compound, space group, case, method, remark, result
LuPb2 intermetallic, I4/mmm, "(100)-oriented surface, 7.7 Å film", HISS, -, E_vac − EF 3.74 eV
MnPdS2, R-3m, "(10-10) surface, 5.4 Å film", MACE-MPA-0 (machine-learned potential), -, surface formation energy 0.47 J m-2
AgSbSe, Pnma, "(010) surface, 8.6 Å film", HISS+SOC, doubtful: it includes the strain energy of another functional's geometry, surface formation energy 0.44 J m-2
alpha′-CoFe, -, "Nb_Co center, 1 in 16", r2SCAN meta-GGA, -, substitution energy E_sub 1.38 eV
Rb2SbF5, Cmcm, "(001)-oriented surface, 6.8 Å film", r²SCAN+D4, -, CBM depth below vacuum 1.33 eV
VSnS4, Imma, "(110) surface, 9.8 Å film", DFT-LDA, doubtful: it includes the strain energy of another functional's geometry, surface formation energy 0.35 J m-2
LiTiP2O7, P2_1, "Si_P center (site 2 of 2), 1 in 8", HSE06 hybrid DFT, doubtful: it includes the strain energy of another functional's geometry, substitution energy E_sub -0.93 eV
K2NbRuO6 (potassium niobium ruthenium oxide), Fm-3m, -, GGA-PBEsol, -, D(E) averaged from about 0.4 eV below to about 0.4 eV above EF 0.451 states/eV per atom
Pt7Ag5, Cm, -, r2SCAN meta-GGA, -, D(E) averaged from about 0.4 eV below to about 0.4 eV above EF 0.801 states/eV per atom
ScVF6 (scandium vanadium fluoride), Fm-3m, "Sc_V× center, 32-atom cell", TM, "doubtful: the cells may be in different spin or electronic states, so their differences needn't come from the stated change", D(E) averaged from about 0.4 eV below to about 0.4 eV above EF 0.329 states/eV per atom
AuAg2 intermetallic, Immm, "(100)-oriented surface, 10.0 Å film", MS0, doubtful, D(E) averaged from about 0.2 eV below to about 0.2 eV above EF 0.249 states/eV per atom
InAl2N2As, Cm, "N_As× center (next to 3 Al and 1 In), 36-atom cell, from the pure elements", DFT-LDA, doubtful: it includes the strain energy of another functional's geometry, formation energy -2.22 eV
ordered In0.375Ga0.25Al0.375As, P222, "v_As× center (next to 2 Al, 1 Ga and 1 In), 32-atom cell, from the pure elements", r2SCAN meta-GGA, -, formation energy 3.46 eV
tetragonal scheelite LuNbO4, -, -, MACE-MPA-0 (machine-learned potential), -, average volume per atom 12.2 Å³ per atom
Zr3Se2Te4, P-3m1, "Bi_Se center, 1 in 8", r²SCAN+D3(BJ), -, unit cell dimension a 3.913 Å; c 19.65 Å; average bond length at the dopant site (3 nearest neighbors) 3.010 Å; relative change in volume per atom -0.096 %
CuGe2As3, Imm2, "(010)-oriented surface, 5.9 Å film", HISS+SOC, doubtful: it includes the strain energy of another functional's geometry, surface formation energy 0.81 J m-2
L10 NiPt, -, "Cd_Pt center, 25% Cd", vdW-DF-cx, doubtful, D(E) averaged from about 0.4 eV below to about 0.4 eV above EF 1.339 states/eV per atom; spin polarization near EF -20.70 %; M_tot per cell 1.782 μB; maximum local spin moment 0.348 μB
BaMn2As2O, P4/mmm, "v_Mn× center, 24-atom cell", GGA-PBEsol, -, maximum atomic displacement in the host lattice 0.148 Å
LaPtSn intermetallic, P31m, "In_Sn center, 1 in 9", PET-OMat-S (machine-learned potential), -, substitution energy E_sub 0.16 eV
Ta3W4Mo intermetallic, P4/mmm, "(110)-oriented surface, 9.0 Å film", EAM (force field), -, surface formation energy 2.24 J m-2
LaAg5 intermetallic, F-43m, "v_La× center, 24-atom cell, La-rich", r²SCAN+SOC, -, formation energy 3.07 eV
CaMg4Rh intermetallic, Pmma, "Mg_Ca× center, 24-atom cell", GGA-PBEsol, -, D(E) averaged from about 0.4 eV below to about 0.4 eV above EF 0.511 states/eV per atom
Ba2WO5 (barium tungsten oxide), Pnma, "Pt_W center, 1 in 4", r²SCAN+rVV10, -, M_tot per cell 2 μB; maximum local spin moment 0.645 μB
Ho2CF2, P-3m1, -, GGA-PBEsol, -, net magnetization 1.60 Bohr magnetons per atom
ordered Ta0.25Nb1.75N, P3m1, "v_N× center (site 1 of 4), 48-atom cell", GGA-PBEsol, -, D(E) averaged from about 0.4 eV below to about 0.4 eV above EF 0.485 states/eV per atom
HfAlC2 (hafnium aluminum carbide), P4/mmm, "v_Hf× center, 32-atom cell, from the pure elements", GGA-PBEsol, -, formation energy 8.47 eV
In2Ga2Al3N7 (indium gallium aluminum nitride), Cm, "Ge_Al center (site 3 of 3), 1 in 6", HSE06 hybrid DFT, -, computed width of the largest electronic gap close to EF 1.979 eV; computed energy gap between occupied and unoccupied states 0.000 eV
HfZr4C2N3, I4mm, "Ti_Zr center (site 3 of 4), 1 in 20", r2SCAN meta-GGA, -, unit cell dimension a 3.256 Å; c 23.12 Å; average bond length at the dopant site (6 nearest neighbors) 2.266 Å; relative change in volume per atom -0.847 %
TiRu5Si4, P4/mmm, "(110) surface, 6.2 Å film", HSE06 hybrid DFT, -, E_vac − EF 4.77 eV
AgIn8 intermetallic, I4/mmm, "(100)-oriented surface, 14.7 Å film", r2SCAN meta-GGA, -, surface formation energy 0.41 J m-2
BeHgS2, Pna21, "(100) surface, 12.8 Å film", r2SCAN meta-GGA, -, CBM depth below vacuum 4.19 eV
ordered CuTe0.375Se0.125S0.5, P1, -, GGA-PBEsol, -, computed band gap 0.00 eV